Computed values

[DFT-HSE06] V-for-Mo substitution in 2% biaxially tensile-strained freestanding monolayer 2H-MoS2 (remark: such sites, shapes and spins missed their lab check): minimum V–S distance for defect charge -1 = 2.35 angstrom, Bader net charge on vanadium in charge state -1 = 1.49 e